HSE predicts that SnIn4ZnRu2 [P42/m] has a ΔEf of -0.3 eV atom⁻¹. r²SCAN predicts that MgSi5C5 [P3m1] has a ΔEf of -0.2 eV atom⁻¹. r²SCAN predicts that AgBaO2 [P4/mmm] has a ΔEf of -1.6 eV atom⁻¹. SCAN predicts that SnBi2S4 [Pnma] has a ΔEf of -0.3 eV atom⁻¹. r²SCAN gives Cs2SeO3 (cesium selenite) [P-3m1] a ΔEf of -1.6 eV atom⁻¹. r²SCAN gives Al32O47 [P1] a ΔEf of -3.3 eV atom⁻¹. r²SCAN predicts that Te2Se [P2/c] has a ΔEf of 0.0 eV atom⁻¹. r2SCANh predicts that Zn4Se3S [P-43m] has a ΔEf of -0.9 eV atom⁻¹. Experiment gives MoO2 (P21/c) a formation enthalpy of -585.2 kJ/mol. r²SCAN gives MoO2 (molybdenum dioxide) [Pnma] a ΔEf of -1.9 eV atom⁻¹. r2SCAN+rVV10 predicts that CsSiCl3 [R3m] has a ΔEf of -1.5 eV atom⁻¹. HSE predicts that Cs2Hg2Cd4Te7 [P42nm] has a ΔEf of -0.7 eV atom⁻¹. r²SCAN predicts that Be2Fe [Fd-3m] has a ΔEf of -0.2 eV atom⁻¹. r2SCAN+rVV10 predicts that TiNa2TeSe2 [C2/m] has a ΔEf of -1.2 eV atom⁻¹. r2SCANh predicts that CuTlO [Pnma] has a ΔEf of -0.6 eV atom⁻¹. r2SCANh predicts that CuGe2N3 [Cmc21] has a ΔEf of 0.0 eV atom⁻¹. r2SCAN+rVV10 gives AsTe2 [C2] a ΔEf of 0.0 eV atom⁻¹.